Q: What does PBEsol give for RuTaSi (P6̄m2)?
A: The near-Fermi-level density of states (DOS, window half-width ≈ 0.4 eV) is 0.539 states/eV per atom.

Q: What does PBEsol give for AlTe (aluminum monotelluride) (P6₃/mmc)?
A: The near-Fermi-level density of states (DOS, window half-width ≈ 0.4 eV) is 0.332 states/eV per atom.

Task: estimate the HSE06 result for SnSi₂Ge₂C (Pc) (SL with (m, n) = (2, 2)).
Answer: near-Fermi-level density of states (DOS, window half-width ≈ 0.4 eV) 0.082 states/eV per atom

Task: estimate the r2SCAN+SOC result for AlPt₂ (I4/mmm).
Answer: near-Fermi-level density of states (DOS, window half-width ≈ 0.4 eV) 0.339 states/eV per atom

Task: estimate the WC result for Ni₆MoNb (P3̄m1) (SL with (m, n) = (2, 2)).
Answer: near-Fermi-level density of states (DOS, window half-width ≈ 0.4 eV) 0.813 states/eV per atom

Task: estimate the LDA result for Ti6ZnSn (P4/mmm) (2 + 2 superlattice).
Answer: near-Fermi-level density of states (DOS, window half-width ≈ 0.4 eV) 1.347 states/eV per atom

Task: estimate the HSE06 result for ordered IrSn₀.₅Ge₀.₅ (P6̄m2) (SL with (m, n) = (1, 1)).
Answer: near-Fermi-level density of states (DOS, window half-width ≈ 0.4 eV) 0.286 states/eV per atom

Q: What does WC give for TaNbCr4 (F-43m)?
A: The near-Fermi-level density of states (DOS, window half-width ≈ 0.4 eV) is 1.100 states/eV per atom.

Q: What does PBEsol give for NiCoZr₂Ge₂ (P2₁/c) (SL with (m, n) = (2, 2))?
A: The near-Fermi-level density of states (DOS, window half-width ≈ 0.4 eV) is 0.658 states/eV per atom, the VRH shear modulus G is 90.17 GPa, the Hill-averaged Young's modulus is 230.1 GPa, the Poisson's ratio (Voigt–Reuss–Hill average) is 0.276, the vL (polycrystal) is 5.978 km s⁻¹ and the shear sound speed (polycrystalline) is 3.326 km s⁻¹.

Task: estimate the LDA result for BiInMnZr₆ (P6̄).
Answer: near-Fermi-level density of states (DOS, window half-width ≈ 0.4 eV) 1.099 states/eV per atom

Task: estimate the r2SCAN result for CdMo₃ (Pm3̄n) (remark: doubtful: the average over energy may be far from the value at the Fermi level itself, and can even change the other way).
Answer: near-Fermi-level density of states (DOS, window half-width ≈ 0.4 eV) 0.610 states/eV per atom

Task: estimate the r2SCAN result for PtCaSi (P4/nmm).
Answer: near-Fermi-level density of states (DOS, window half-width ≈ 0.4 eV) 0.545 states/eV per atom

Task: estimate the BEEF-vdW result for RhCoLa₂Sr₂ (C2/m) (SL with (m, n) = (2, 2)).
Answer: near-Fermi-level density of states (DOS, window half-width ≈ 0.4 eV) 1.033 states/eV per atom

Q: What does rVV10 give for ordered Zr₀.₅Ti₀.₅S₀.₅Se₁.₅ (Cm)?
A: The near-Fermi-level density of states (DOS, window half-width ≈ 0.4 eV) is 0.257 states/eV per atom.

Task: estimate the PBEsol result for ordered BaCuAs₀.₅Sb₀.₅ (Pmma).
Answer: near-Fermi-level density of states (DOS, window half-width ≈ 0.4 eV) 0.216 states/eV per atom

Q: What does vdW-DF3-opt2 give for AlTiZrHfN (Amm2) (SL with (m, n) = (1, 1))?
A: The near-Fermi-level density of states (DOS, window half-width ≈ 0.4 eV) is 0.584 states/eV per atom.

Q: What does r2SCAN give for La₂MgCN (Cmmm) (SL with (m, n) = (1, 1))?
A: The near-Fermi-level density of states (DOS, window half-width ≈ 0.4 eV) is 0.440 states/eV per atom.

Task: estimate the PBEsol result for CoCuF4 (P-421m) (2 + 2 superlattice).
Answer: near-Fermi-level density of states (DOS, window half-width ≈ 0.4 eV) 0.747 states/eV per atom, spin polarization ratio near the Fermi energy -89.79 % and largest atomic spin magnetic moment 2.811 Bohr magnetons

Task: estimate the PBEsol result for Cr2TiSe4 (C2/m).
Answer: near-Fermi-level density of states (DOS, window half-width ≈ 0.4 eV) 0.573 states/eV per atom, spin polarization ratio near the Fermi energy 28.45 % and largest atomic spin magnetic moment 2.892 Bohr magnetons

Q: What does r2SCAN give for LuLaCa₄Ge₂N₂ (P4/mmm) (SL with (m, n) = (1, 1))?
A: The near-Fermi-level density of states (DOS, window half-width ≈ 0.4 eV) is 0.055 states/eV per atom.

Q: What does HSE06 give for PbPt₅ (Cmmm)?
A: The near-Fermi-level density of states (DOS, window half-width ≈ 0.4 eV) is 0.598 states/eV per atom.

Q: What does r2SCAN give for RuCoFeGe (P3m1) (SL with (m, n) = (3, 3))?
A: The near-Fermi-level density of states (DOS, window half-width ≈ 0.4 eV) is 0.317 states/eV per atom, the spin polarization ratio near the Fermi energy is 54.67 %, the VRH shear modulus G is 99.59 GPa, the Hill-averaged Young's modulus is 260.3 GPa, the largest atomic spin magnetic moment is 3.200 Bohr magnetons and the Poisson's ratio (Voigt–Reuss–Hill average) is 0.307.

Task: estimate the SG4 result for ordered Hf₀.₅Ti₀.₅V₂MoN₂ (Pmm2) (SL with (m, n) = (1, 1)).
Answer: near-Fermi-level density of states (DOS, window half-width ≈ 0.4 eV) 0.652 states/eV per atom

Task: estimate the r2SCAN result for RuScHf (Pmmm) (SL with (m, n) = (1, 1)).
Answer: near-Fermi-level density of states (DOS, window half-width ≈ 0.4 eV) 0.756 states/eV per atom

Q: What does r2SCAN give for BiCuPtBa₂Sb (P3m1) (SL with (m, n) = (2, 2)) (remark: doubtful: differences from other cells or methods may come from unequal k-meshes, smearings or other settings)?
A: The near-Fermi-level density of states (DOS, window half-width ≈ 0.4 eV) is 0.460 states/eV per atom.

Task: estimate the optPBE-vdW result for ordered Hf₀.₅Zr₀.₅I₂Cl (C2) (SL with (m, n) = (1, 1)) (remark: doubtful).
Answer: near-Fermi-level density of states (DOS, window half-width ≈ 0.4 eV) 0.540 states/eV per atom

Q: What does r2SCAN give for MgCaSrBa (Pm) (SL with (m, n) = (2, 2))?
A: The near-Fermi-level density of states (DOS, window half-width ≈ 0.4 eV) is 1.105 states/eV per atom, the VRH shear modulus G is 7.50 GPa, the Hill-averaged Young's modulus is 19.25 GPa, the Poisson's ratio (Voigt–Reuss–Hill average) is 0.283, the vL (polycrystal) is 3.071 km s⁻¹ and the shear sound speed (polycrystalline) is 1.690 km s⁻¹.

Q: What does PBEsol give for GaAg₂RuSc₄ (R3̄m)?
A: The near-Fermi-level density of states (DOS, window half-width ≈ 0.4 eV) is 0.631 states/eV per atom.

Q: What does optPBE-vdW give for MoNb₂ZrS₈ (Cm)?
A: The near-Fermi-level density of states (DOS, window half-width ≈ 0.4 eV) is 0.562 states/eV per atom.

Q: What does r2SCAN give for AlNiCoTa (P3m1) (SL with (m, n) = (3, 3))?
A: The near-Fermi-level density of states (DOS, window half-width ≈ 0.4 eV) is 0.376 states/eV per atom, the spin polarization ratio near the Fermi energy is 1.64 %, the VRH shear modulus G is 93.82 GPa, the Hill-averaged Young's modulus is 244.5 GPa, the largest atomic spin magnetic moment is 1.318 Bohr magnetons and the Poisson's ratio (Voigt–Reuss–Hill average) is 0.303.

Task: estimate the WC result for TiPd2 (I4/mmm).
Answer: near-Fermi-level density of states (DOS, window half-width ≈ 0.4 eV) 0.647 states/eV per atom

Task: estimate the r2SCAN+rVV10 result for Au₃RhHf₂ (P4mm).
Answer: near-Fermi-level density of states (DOS, window half-width ≈ 0.4 eV) 0.402 states/eV per atom